Calculated properties

Formula, Case, Functional, Remark, +1/0 CTL relative to the Si0.75Ge0.25 VBM [eV], Depth of the (+1/0) level below the Si0.75Ge0.25 conduction band minimum [eV], "Trap energy ET − EV for the +1/0 transition, with respect to the a-SiO2 valence band [eV]", "Separation between the amorphous SiO2 conduction-band edge and the +1/0 trap level, EC − Et [eV]"
H interstitial at the SiO2/Si0.75Ge0.25(001) interface (Si0.75Ge0.25 strained to Si), "host a-SiO2, depth from interface 1: 0.6 Å, bonded neighbors: 1 Si at q = +1, 1 Si at q = -1", HSE, one site in one model; includes a wider rearrangement of the stack; its rebonding leaves an atom further out short of a bond; this method missed its lab check, 0.64, 0.27, 4.42, 3.05